DFT results

When orthorhombic LuO$_{4}$N (Aem2, no. 39) is calculated with r2SCAN+rVV10 shifted to the HSE06 gap, the photon energy hν at the 1 per micron onset of direct absorption is 4.91 eV, the calculated absorption onset relative to the band gap is 0.43 eV, the photon energy hν at the 10 per micron onset of direct absorption is 5.57 eV, the absorption coefficient at 589 nm from direct transitions is 0.00 per μm and the maximum theoretical PV efficiency for a 0.5-micrometer-thick absorber (direct absorption only) is 0.0 %.

We ran r2SCAN+rVV10 on triclinic C$_{22}$H$_{19}$CuN$_{3}$O$_{5}$S (P1, no. 1) and found that its E$_{f}$ is -0.19 eV atom⁻¹.

We ran r²SCAN on monoclinic PuCa$_{2}$LiO$_{6}$ (P2$_{1}$/c, no. 14) and found that its effective hole mass along a direction tilted 15° from the normal to the a–b plane is 1.1 m₀, its hole mass along the b-axis is 3.6 m₀ and its hole eff. mass (15° from a) is 11 m₀.

We ran r²SCAN on rhombohedral GaAg$_{6}$ (R$\bar{3}$m, no. 166) and found that its plasma energy is 7.76 eV, its √⟨v_F²⟩ is 11.8 ×10⁵ m/s, its ρ$_{0λ}$ product is 9.90 ×10⁻¹⁶ Ω m², its plasma frequency along the direction where it is lowest is 7.43 eV, its maximum Drude plasma frequency is 7.92 eV and its resistivity scaling figure of merit ρλ for the best axis is 9.48 ×10⁻¹⁶ Ω m².

We ran r²SCAN on Ba5In2Sn5 (C2/m) and found that its ρλ figure of merit along the worst transport axis is 155 ×10⁻¹⁶ Ω m².

We ran r²SCAN on hexagonal CoCrAs (P$\bar{6}$2m, no. 189) and found that its chromium 3d occupation number per atom is 5.1, its centroid of the occupied Cr 3d PDOS (E$_{F}$ = 0) is -2.26 eV, its cobalt 3d occupation number per atom is 7.9, its centroid of the occupied Co 3d PDOS (E$_{F}$ = 0) is -2.24 eV, its arsenic 4s occupation number per atom is 1.5 and its centroid of the occupied As 4s PDOS (E$_{F}$ = 0) is -12.83 eV.

We ran HSE06 on MnZr(BO3)2 (R-3) and found that its largest magnitude of the magnetisation integrated over one Mn-centred atomic sphere is 4.34 μB.

When NaTl3Mo2O8 (P-3m1) is calculated with r²SCAN, the mean atomic volume is 17.8 A^3/atom.

We ran r²SCAN on cubic Cr$_{2}$MgSe$_{4}$ (Fd$\bar{3}$m, no. 227) and found that its site-averaged Cr spin moment (incl. induced contributions) is 3 μB.

When Ti2Cu (I4/mmm) is calculated with r²SCAN, the ρλ figure of merit along the worst transport axis is 22.9 ×10⁻¹⁶ Ω m².

When Sc5Ga2Sb2 (Cmce) is calculated with r²SCAN, the d$_{NN}$(Ga–Ga) is 2.68 Å, the shortest Sc–Ga bond length is 2.84 Å and the shortest Sc–Sb bond length is 2.97 Å.

When triclinic C$_{20}$H$_{36}$NiS$_{8}$ (P$\bar{1}$, no. 2) is calculated with r2SCAN+rVV10, the energy above hull (E$_{hull}$) is 78 meV/atom, the cohesive energy is 4.24 eV atom⁻¹ and the density is 1.48 g/cm³.